Simulation summary

[HSE06] fluorite-type PtIn2, +2.25% uniaxial strain parallel to [110] (remark: without LO-TO splitting): highest zone-center phonon frequency = 140 cm-1
[PET-MAD-S 1.6 (machine-learned potential)] CdHgSe2 in Cm: formation energy = -0.51 eV/atom
[PBEsol+SOC] GePb2 in P3m1: density of states within about 0.4 eV of the Fermi level = 0.266 states/eV per atom
[HSE06] FePdCu2 in P4mm (remark: doubtful: the run may have ended in a false, metastable or unconverged electronic or spin state): density of states within about 0.2 eV of the Fermi level = 0.336 states/eV per atom, spin polarisation near the Fermi level = -37.47 %
[SevenNet-l3i5 (machine-learned potential)] VPbO2 in R-3m (remark: without LO-TO splitting): highest zone-center phonon frequency = 475 cm-1
[LDA] Ca2CuO3 in Immm: density of states within about 0.2 eV of the Fermi level = 0.118 states/eV per atom
[HSE06] delafossite YCuO2 in R-3m: volume = 15.3 Å³/atom
[vdW-DF-cx] SrCa2LaNi in P4/mmm, under biaxial strain of -2.25% in the (100) plane: density of states within about 0.2 eV of the Fermi level = 0.776 states/eV per atom, energy relative to the unstrained cell = 7.457 meV/atom, mean in-plane stress, positive in tension = -1.616 GPa